Ca2V2O7(O2) [C2/c]; r2SCAN meta-GGA; quadrupole coupling size (V) 3.72 MHz; highest NQR line (V) 0.795 MHz
hexagonal La3CSb [P63/mmc]; r2SCAN+rVV10; states at the Fermi level per eV per atom of its element (La 5d) 0.96; states at the Fermi level per eV per atom of its element (La 4f) 0.094; states at the Fermi level per eV per atom of its element (C 2p) 0.12; states at the Fermi level per eV per atom of its element (Sb 5s) 0.010; states at the Fermi level per eV per atom of its element (Sb 5p) 0.093
trigonal TiLa6Ge2S14 [P3]; r2SCAN meta-GGA; electron density of states mass 2.0 m_e; effective density of conduction states at 300 K 7.3e+19 per cm³; distance to the next conduction band of its spin 0.06 eV; hole density of states mass 14 m_e; effective density of valence states at 300 K 1.3e+21 per cm³; distance to the next valence band of its spin 0.00 eV
trigonal cesium actinium neptunium oxide (Cs3AcNp2O9) [P-3m1]; HSE06 hybrid DFT; computed least direct gap 3.46 eV
tetragonal scandium iron rhodium silicide (ScFeRhSi2) [I-4m2]; r2SCAN meta-GGA; net moment 0.00 μB per atom
tetragonal manganese iron fluoride (Mn2FeF6) [P42/mnm]; r2SCAN+U; bulk modulus 99 GPa
cubic intermetallic Co2TaAl [Fm-3m]; r2SCAN meta-GGA; plasma frequency 3.23 eV; rms Fermi velocity 5.16 ×10⁵ m/s; resistivity times mean free path 24.9 ×10⁻¹⁶ Ω m²; spin polarisation of current 100 %
monoclinic yttrium palladium selenide (Y5PdSe4) [C2/m]; r2SCAN meta-GGA; states at the Fermi level 0.50 per eV per atom
triclinic Ba2ZnScB3O9 [P-1]; r2SCAN meta-GGA; field gradient Vzz (Zn) 8.64 ×10²¹ V/m²; field gradient's asymmetry (Zn) 0.14; quadrupole coupling size (Zn) 25.5 MHz; highest NQR line (Zn) 7.62 MHz; field gradient Vzz (Sc) 2.19 ×10²¹ V/m²; field gradient's asymmetry (Sc) 0.53
Zr4TiNi [P4/mcc]; r2SCAN meta-GGA; net moment 0.18 μB per atom
monoclinic Na3NdB2O6 [P21/c]; r2SCAN meta-GGA; bulk over shear modulus 2.22; longitudinal sound speed 5.41 km/s; transverse sound speed 2.87 km/s; mean sound speed 3.21 km/s; Debye temperature 414 K; minimum lattice thermal conductivity 1.2 W/(m K)
Cr2WF8 [P-1]; r2SCAN+U; bulk modulus 67 GPa